First-principles data

compound; space group; functional; result
LiBaP7; #40; r2SCAN; "density 2.66 g/cm³; energy above competing phases 33 meV/atom; cohesive energy 3.56 eV/atom"
Ba4CoTi3O11; #107; r2SCAN; "density 5.93 g/cm³; energy above competing phases 53 meV/atom; cohesive energy 6.14 eV/atom"
BaCrReO6; F-43m; r2SCAN+U; "density 6.74 g/cm³; energy above competing phases 136 meV/atom"
MgFeF6; #14; r2SCAN+U; "density 3.27 g/cm³; energy above competing phases 25 meV/atom"
Li2Zn(CO3)2; #2; r2SCAN+rVV10; "density 3.27 g/cm³; energy above competing phases 16 meV/atom; cohesive energy 5.24 eV/atom"
AuTaCl7; #1; r2SCAN; "density 3.86 g/cm³; energy above competing phases 14 meV/atom; cohesive energy 3.46 eV/atom"
SrPd4Si4; #137; r2SCAN; "density 6.85 g/cm³; cohesive energy 4.71 eV/atom; states at Fermi level 0.305 per eV per atom"
Be6As3P; #137; r2SCAN+rVV10; "density 3.59 g/cm³; cohesive energy 3.81 eV/atom"
NaLaTc2O6; #31; r2SCAN; "density 6.32 g/cm³; energy above competing phases -33 meV/atom; cohesive energy 5.76 eV/atom"
CaLa2PtO6; P21/c; r2SCAN+rVV10; "density 7.41 g/cm³; energy above competing phases -39 meV/atom; cohesive energy 6.22 eV/atom"
BaCaRhH5; #44; r2SCAN; "density 4.19 g/cm³; energy above competing phases 46 meV/atom; cohesive energy 3.27 eV/atom"
manganese(II) hexafluoroarsenate; #122; r2SCAN+U; "density 3.34 g/cm³; energy above competing phases -53 meV/atom"